Formula & Case & Functional & Remark & Mole fraction at the temperature giving a vapor pressure of 1 Torr \\
\hline
gaseous NbI5 in the saturated vapor over solid Nb2I10 & molecular crystal, SG P$\bar{1}$, 1 f.u./primitive cell & r2SCAN-D4//rev-vdW-DF2 & the same calculation in rev-vdW-DF2 missed its lab check on differences between like compounds; melting and decomposition are ignored; the crystal's vibrations may need more k-points & 1 \\